Formula, Space group, Case, Theory, Remark, Result
InP, -, "As_In, charge +2", DFT-r2SCAN, -, As-P bond length (4 nearest P atoms) 2.38 Å; As–P stretching force constant for the 4 nearest P neighbors 4.5 eV/Å²
zinc-blende BP, F-43m, "As on B's site, charge +1, 1 unpaired electron", DFT-HSE06, "from a small supercell, whose images affect the defect strongly", As-P bond length (3 nearest P atoms) 2.24 Å; As–P stretching force constant for the 3 nearest P neighbors 11.1 eV/Å²; d(As–P) for the 4th nearest P atom 2.24 Å; bond-stretching force constant k between As and its 4th closest P atom 12.8 eV/Å²